Compound & Space group & System & Functional & Conduction band minimum below the vacuum level [eV] \\
\hline
(0 0 1)-oriented CaPZn surface & C2/m & 12.5 Å film & DFT (PBEsol) & 2.17 \\
(10-11)-oriented BaCa2P2 surface & P-3m1 & 14.5 Å film & optB88-vdW & 1.95 \\
MnO8Pt3 & - & atomically thin sheet & DFT (PBEsol) & 6.07 \\
(1 1 0)-oriented LaNb2O6 surface & C2/m & 7.3 Å film & r2SCAN meta-GGA & 3.16 \\
(0 0 1)-oriented F6Pb2Sr surface & Immm & 18.6 Å film & r²SCAN+rVV10+SOC & 2.29 \\
KScSe2 & - & (11-20) slab, about 14 Å thick (on the ordered crystal's own axes) & TASK & 2.20 \\
(1 0 0)-oriented ordered AlP0.4Sb0.6 surface & I-4m2 & 6.2 Å film & HSE06 hybrid DFT & 4.89 \\
(10-11)-oriented AsLiSn surface & R-3m & 14.4 Å film & HSE06 hybrid DFT & 3.09 \\